Computed values

| Compound | Space group | System | Functional | Remark | Result |
|---|---|---|---|---|---|
| wurtzite zinc monoxide | - | vacancy–Ga complex (V_{Zn}–Ga_{Zn}), total magnetic moment 1 μB for q = 0 and 0 μB for q = -1 | HISS | - | mass-weighted structural difference ΔQ = (Σ mi ΔR_i²)^½ between charge states 0 and -1 2.66 amu^½ Å; maximum atomic displacement between charge states 0 and -1 0.18 angstrom |
| elemental silicon (Si) | Fd-3m | undissociated screw dislocation with interstitial Ga at its core,, Burgers vector 1/2⟨110⟩, line along ⟨110⟩, core structure: glide set, reconstructed with a double period, one defect per 15.4 Å of line | HSE06 on r2SCAN geometries | the same calculation in r2SCAN missed its lab check | defect–dislocation interaction energy, attraction counted as positive, Fermi energy 0.22 eV above the valence band edge 1.37 eV; defect–dislocation interaction energy, attraction counted as positive, Fermi energy 0.95 eV above the valence band edge 2.13 eV |
| amorphous form of In2O3 | - | O atom (bonded to 3 In; 3.66 Å from the defect) at an O vacancy (charge 0; the missing O was bonded to 3 In; nearest metals In at 1.9 Å, In at 2.0 Å, In at 2.3 Å, In at 2.5 Å and In at 3.4 Å) | DFT (r2SCAN) | not checked against measurements; a learned potential made the glass; it may ionize in a larger cell; includes a lasting rearrangement of the glass; with the core hole its sign may differ | initial-state contribution to the O 1s binding energy shift from the average over O atoms in the defect-free film 0.04 eV; O 1s BE shift (initial state only, same atom, defective minus pristine) -0.01 eV |
| an As vacancy near the interface of pseudomorphic In0.5Ga0.5P on GaAs(001) | - | 2.1 Å into the GaAs from interface 1, at a site bonded to 4 Ga | hybrid DFT (HSE06) | one site in one model | spin-only total magnetic moment of the supercell, charge state +1 0.00 μ_B; R_min(Ga-Ga) across the vacancy (charge +1) 2.98 angstrom |